HfS₂ (space group Fd3̄m), neutral S vacancy (V_S), 24-atom cell, S-rich by SevenNet-l3i5 (machine-learned potential) => formation energy E_f 2.8 eV
Sc₅As₃ (space group P6₃/mcm), neutral Sc vacancy (V_Sc) (15-fold site), 48-atom cell, Sc-rich by DFT (r2SCAN) => formation energy E_f 2.1 eV
ordered Mg₀.₅Cd₀.₅Se₀.₂₅Te₀.₇₅ (space group C2), neutral Te vacancy (V_Te) (site 1 of 3), 32-atom cell, from the pure elements by hybrid DFT (HSE06) (remark: doubtful: it includes the strain energy of another functional's geometry) => formation energy E_f 3.3 eV
ordered Cd₀.₅Zn₀.₅S₀.₅Se₀.₅ (space group Pmm2), neutral Zn vacancy (V_Zn) (site 3 of 3), 24-atom cell, from the pure elements by r2SCAN+D3(BJ)-ATM => formation energy E_f 4.1 eV
NaFeAlH6 (space group P312), neutral Al-on-Fe antisite, 72-atom cell, from the pure elements by DFT-LDA (remark: doubtful: it includes the strain energy of another functional's geometry) => formation energy E_f 1.1 eV
ordered Sc₀.₅In₀.₅N (space group P1), neutral interstitial Cu atom (Cuᵢ), 24-atom cell, from the pure elements by TPSS (remark: doubtful: it includes the strain energy of another functional's geometry) => formation energy E_f 3.0 eV
H₂ZnSO₅ (space group C2/c), neutral S vacancy (V_S), 36-atom cell, from the pure elements by optB88-vdW (remark: doubtful: it includes the strain energy of another functional's geometry) => formation energy E_f 11.9 eV
AlPt₆Ta (space group P4/mmm), neutral Al on the Pt site (Al_Pt) (next to 8 Pt and 4 Ta), 32-atom cell, from the pure elements by rVV10 => formation energy E_f 0.5 eV
IrFe₇ (space group I4/mmm), neutral Fe vacancy (V_Fe) (site 2 of 3), 32-atom cell, Ir-rich by SevenNet-l3i5 (machine-learned potential) => formation energy E_f 1.2 eV
Sn₂Au₉Ca₃ (space group C2/m), neutral Au on the Sn site (Au_Sn), 28-atom cell, from the pure elements by DFT (r2SCAN) => formation energy E_f 0.1 eV
AlPt₂TiSr (space group I4̄m2), neutral Al vacancy (V_Al), 25-atom cell, from the pure elements by DFT (PBEsol) => formation energy E_f 2.5 eV
Mg4YCu2 (space group R-3m), neutral C interstitial, 28-atom cell, from the pure elements by optB88-vdW (remark: doubtful: it includes the strain energy of another functional's geometry) => formation energy E_f 0.9 eV
Ca3Pd2As4 (space group C2/m), neutral Ca vacancy (site 1 of 2), 36-atom cell, from the pure elements by DFT (r2SCAN) (remark: doubtful) => formation energy E_f 3.6 eV
HfMnAs₂ (space group P3̄m1), neutral Mn vacancy (V_Mn), 32-atom cell, from the pure elements by DFT (r2SCAN) => formation energy E_f 1.3 eV
PdSnS (space group Pca21), neutral Sn interstitial, 24-atom cell, from the pure elements by vdW-DF-cx (remark: doubtful: it includes the strain energy of another functional's geometry) => formation energy E_f 3.3 eV
Li4Ca3Si2N6 (space group C2/m), neutral N vacancy (4-fold site), 30-atom cell, from the pure elements by r2SCAN+D3(BJ) (remark: doubtful: it includes the strain energy of another functional's geometry) => formation energy E_f 4.8 eV
ordered Mg₂Sn₀.₅Si₀.₅O₄ (space group P3m1), neutral O vacancy (V_O) (site 4 of 4), 42-atom cell, from the pure elements by hybrid DFT (HSE06) (remark: doubtful: it includes the strain energy of another functional's geometry) => formation energy E_f 3.3 eV
In₃Ca (space group P6₃/mmc), neutral Ca on the In site (Ca_In), 24-atom cell, Ca-rich by DFT (PBEsol) => formation energy E_f -0.6 eV
Hf₃Al₂Sr₃O₁₂ (space group R3), neutral Hf on the Al site (Hf_Al) (site 2 of 2), 40-atom cell, from the pure elements by DFT (r2SCAN) (remark: doubtful) => formation energy E_f 0.7 eV
Ga4Al4TeSe7 (space group P3m1), neutral Se vacancy (site 7 of 7), 48-atom cell, from the pure elements by rVV10 => formation energy E_f 2.8 eV
NbWRuCo5 (space group Pmm2), neutral W-on-Nb antisite, 32-atom cell, from the pure elements by hybrid DFT (HSE06) (remark: doubtful: it includes the strain energy of another functional's geometry) => formation energy E_f 1.1 eV
NiCN2 (space group Cmcm), neutral C-on-Ni antisite, 32-atom cell, from the pure elements by PET-OMat-S (machine-learned potential) => formation energy E_f 2.6 eV
SnGa₂Mg₃O₈ (space group Cm), neutral O vacancy (V_O) (site 2 of 8), 28-atom cell, from the pure elements by DFT (PBEsol) => formation energy E_f 4.6 eV
Ge₂SnF₈, neutral F vacancy (V_F) (site 1 of 3) in a sheet, 33-atom cell, from the pure elements by vdW-DF2 (remark: doubtful: it includes the strain energy of another functional's geometry) => formation energy E_f 3.8 eV
ZnSc₃O (space group Pm3̄m), neutral interstitial Ar atom (Arᵢ), 40-atom cell, from the pure elements by hybrid DFT (HSE06) (remark: doubtful: it includes the strain energy of another functional's geometry) => formation energy E_f 7.1 eV
HfRh6Al5 (space group C2/m), neutral Hf-on-Al antisite (site 2 of 3), 36-atom cell, from the pure elements by SCAN (remark: doubtful: it includes the strain energy of another functional's geometry) => formation energy E_f 0.8 eV
Nb₁₀Ge₇ (space group P3̄1m), neutral Nb vacancy (V_Nb) (site 2 of 3), 34-atom cell, Ge-rich by PET-MAD-S 1.6 (machine-learned potential) => formation energy E_f 1.1 eV
NbTa₄Hf₃C₈ (space group P2/m), neutral C vacancy (V_C) (next to 3 Hf and 3 Ta), 32-atom cell, from the pure elements by SevenNet-l3i5 (machine-learned potential) => formation energy E_f 1.4 eV
InTi₃S₆ (space group R3̄), neutral native Ti interstitial (Tiᵢ), 40-atom cell, from the pure elements by r2SCAN+D3(BJ) (remark: doubtful: it relaxed to a cell whose proportions differ from the given one's by over 8%) => formation energy E_f -1.2 eV
InN (space group I4/mmm), neutral N vacancy (V_N), under -2.4% of biaxial strain in the (001) plane, 32-atom cell, In-rich by LAK (remark: doubtful: it includes the strain energy of another functional's geometry) => formation energy E_f 2.8 eV
OsRb₂F₆ (space group P3̄m1), neutral Rb vacancy (V_Rb), 27-atom cell, from the pure elements by DFT (PBEsol) => formation energy E_f 2.9 eV
RuAg₂Br₆, neutral Ag vacancy (V_Ag) in a sheet, 36-atom cell, from the pure elements by PET-OMat-S (machine-learned potential) => formation energy E_f 0.8 eV